Simulation summary

Calculations on Eu(H2SO4)2(HSO4)2 in P-1 with r2SCAN+rVV10 yield a magnetic moment at the Eu site of 6.77 Bohr magnetons.
Calculations on SrLaAlO4 in I4mm with r2SCAN yield an average Bader volume per Sr atom of 15.3 Å^3, an average Bader volume per La atom of 17.7 Å^3, an average Bader volume per Al atom of 3.2 Å^3 and an average Bader volume per O atom of 13.1 Å^3.
Calculations on rhombohedral La8As3Te4Se in R-3m, rhombohedral with r2SCAN+rVV10 yield a C11 of 111 GPa, a C12 of 33.3 GPa, a C13 of 51.2 GPa, a C33 of 95.2 GPa, a C44 of 54.6 GPa and a C14 of -23.8 GPa.
With r2SCAN+rVV10, we obtain for orthorhombic K8As2Po in Immm, orthorhombic a ΔE_hull of 1 meV per atom, an energy of cohesion of 2.08 eV per atom, a ρ_calc of 2.82 g/cm³ and a formation energy with SOC of -0.612 eV per atom.